Simulation summary

Q: What does HSE12s+SOC give for a neutral Ni-on-Zr antisite in Zr3Ni4Si2 in P31m (27-atom cell)?
A: The density of states within about 0.4 eV of the Fermi level is 0.525 states/eV per atom.

Task: estimate the SevenNet-0 (machine-learned potential) result for a neutral vacancy on the Ni sublattice (V(Ni)) (site 2 of 2) in CoNi₃Si₈ in Cmmm (supercell size: 24 atoms, reference: pure elements).
Answer: formation energy 2.04 eV

Task: estimate the MACE-MPA-0 (machine-learned potential) result for the (010) surface of VMoO5 in Cm (5.6 Å film).
Answer: surface energy 0.46 J/m²

Task: estimate the PBEsol+DMFT result for a neutral vacancy on the Pd sublattice (V(Pd)) (site 3 of 5) in CrPd₁₄Te in P4/mmm (32 atoms/cell).
Answer: largest lasting moment of a d shell in the paramagnet 4.429 μB and largest instantaneous moment of a d shell 4.502 μB

Q: What does PET-OMat-S (machine-learned potential) give for the (001) Ag₂BaGeS₄ surface in I222 (4.0 Å thin film)?
A: The surface energy is 0.28 J/m².

Q: What does DFT (r2SCAN) give for a neutral N antisite on the C site (N(C)) in CCrNNb in R3m (28 atoms/cell)?
A: The density of states within about 0.4 eV of the Fermi level is 0.241 states/eV per atom, the spin polarisation near the Fermi level is -39.08 %, the net spin moment of the cell is 13.26 μB and the largest spin moment on one atom is 2.307 μB.

Task: estimate the DFT (r2SCAN) result for a neutral Hg vacancy (site 2 of 3) in Hg3ZnSe2Te2 in Pm (32-atom cell).
Answer: mean outward shift of the defect site's first shell of neighbours -0.385 Å and largest shift of a host atom 0.486 Å

Q: What does hybrid DFT (HSE06) give for a 2D form of HfIn₂Se₃ in P2₁/m (layer number N = 1)?
A: The ionization potential is 4.43 eV.

Q: What does MS-B86bl give for Mg-site Ag (Ag(Mg)) in In₅MgNi in P4/mmm (1 in every 4 substituted)?
A: The density of states within about 0.4 eV of the Fermi level is 0.433 states/eV per atom.

Task: estimate the hybrid DFT (HSE06) result for O-site P (P(O)) in C₂La₂N₄O in C2/c (1 in every 6 substituted).
Answer: lattice constant a 13.56 Å, lattice constant b 6.288 Å, lattice constant c 6.284 Å, mean distance from the doped site to its 4 nearest neighbours 2.752 Å and change in volume per atom 3.375 %

Q: What does rev-vdW-DF2 give for a neutral vacancy on the Te sublattice (V(Te)) (site 2 of 6) in MoSeTe₃Ti in P3m1 (36 atoms/cell) (remark: doubtful: the cell, or its vacuum, may be too small for this result)?
A: The density of states within about 0.4 eV of the Fermi level is 0.384 states/eV per atom.

Q: What does DFT (r2SCAN) give for the (0001) Co₃Nb₂Zn₂ surface in R3̄m (12.6 Å thin film) (remark: doubtful)?
A: The work function is 4.67 eV.

Task: estimate the hybrid DFT (HSE06) result for H4Pb2CuO4Cl2 in P4mm.
Answer: theoretical widest gap near the Fermi level 3.345 eV, theoretical gap between filled and empty levels 3.345 eV and largest spin moment on one atom 0.744 μB

Task: estimate the hybrid DFT (HSE06) result for the (100) Ge₂LaNiRu surface in I4̄m2 (6.1 Å thin film) (remark: doubtful: it includes the strain energy of another functional's geometry).
Answer: surface energy 1.60 J/m²

Q: What does DFT (PBEsol) give for kesterite-type Cu₂GeTe₄Zn?
A: The theoretical gap between filled and empty levels is 0.000 eV and the theoretical widest gap near the Fermi level is 0.239 eV.

Q: What does DFT (PBEsol) give for the (10-10) surface of Ti3TaNb2Ru6 in P-3m1 (11.4 Å film)?
A: The surface energy is 2.62 J/m².

Task: estimate the hybrid DFT (HSE06) result for Ag₆Al₂Ga₄S₇Se₅ in P1 (remark: doubtful: it includes the strain energy of another functional's geometry).
Answer: energy of mixing from Ag3Ga2AlSe6 and Ag3Ga2AlS6 in the I-4 structure 7.780 meV/atom

Task: estimate the DFT (LDA) result for PdPt₄S₈ in R3̄m.
Answer: density of states within about 0.4 eV of the Fermi level 0.183 states/eV per atom

Q: What does PBEsol0 give for Ti-site Ir (Ir(Ti)) in LiNbO3-type MgO₃Ti in R3c (x_Ir = 25%) (remark: doubtful)?
A: The theoretical widest gap near the Fermi level is 2.124 eV and the theoretical gap between filled and empty levels is 2.124 eV.
Experimentally, undoped MgO3Ti (geikielite, R-3) has a band gap of 3.7 eV.

Q: What does DFT (r2SCAN) give for a neutral vacancy on the Br sublattice (V(Br)) in ordered LiCl₀.₅Br₀.₅ in P4̄m2 (32 atoms/cell)?
A: The mean outward shift of the defect site's first shell of neighbours is -0.181 Å and the largest shift of a host atom is 0.183 Å.

Task: estimate the Stillinger-Weber (force field) result for SSe₂Zn₃ in Cc.
Answer: volume 21.9 Å³ per atom

Task: estimate the SG4 result for N-site B (B(N)) (next to 3 Mo and 3 Ru) in Mo₂N₄RuTi in P3̄m1 (1 in every 16 substituted).
Answer: density of states within about 0.4 eV of the Fermi level 0.577 states/eV per atom

Q: What does DFT (r2SCAN) give for P substituting for Te (next to 3 Re) in TaRe3S4Te4 in R3m (1 in 16)?
A: The lattice constant a is 7.074 Å, the lattice constant c is 18.43 Å, the mean distance from the doped site to its 3 nearest neighbours is 2.504 Å and the change in volume per atom is -0.737 %.

Task: estimate the HSEsol result for the (110) CoFe₆NiPt₂ surface in P4mm (7.7 Å thin film).
Answer: work function 4.81 eV

Q: What does DFT (r2SCAN) give for Cu2CdIn2Se5 in Cm?
A: The lattice constant a is 21.65 Å, the lattice constant b is 4.161 Å, the lattice constant c is 5.856 Å, the density is 5.648 g/cm³, the mean distance to the nearest neighbour is 2.477 Å and the β of the conventional cell is 105.6 °.

Q: What does DFT (PBEsol) give for Fe₁₁Ir₄Mn in Pm3̄m?
A: The volume is 12.2 Å³ per atom.

Q: What does DFT (LDA) give for the (100) CHfNZr surface in I4̄m2 (9.2 Å thin film)?
A: The theoretical band gap is 0.00 eV.

Task: estimate the DFT (r2SCAN) result for the (100) Br₅ClCs₂Ti surface in I4mm (11.2 Å thin film).
Answer: electron affinity 4.93 eV

Q: What does r²SCAN+D3(BJ)-ATM give for the (110) GeInLa₃ surface in Fmmm (11.6 Å thin film)?
A: The work function is 3.00 eV.

Q: What does PET-OMAD-S (machine-learned potential) give for ordered In₀.₇Ga₀.₁Al₀.₂P₀.₆As₀.₄ in C2?
A: The shear modulus (Hill average) is 30.65 GPa, the Young's modulus (Hill average) is 79.12 GPa, the highest zone-centre vibration of the computed cell is 358.4 cm⁻¹, the energy of mixing from In4AlP3As2 and Ga4AlP3As2 in the I-4m2 structure is 4.350 meV/atom, the Poisson's ratio (Hill average) is 0.291 and the Vickers hardness (empirical estimate) is 4.628 GPa.

Task: estimate the BEEF-vdW result for a neutral vacancy on the Ir sublattice (V(Ir)) in Cu₂IrNiSc₄ in R3̄m (32 atoms/cell).
Answer: density of states within about 0.4 eV of the Fermi level 0.771 states/eV per atom

Q: What does DFT (PBEsol) give for F₆Rb₃Sc in Fm3̄m?
A: The volume is 19.6 Å³ per atom.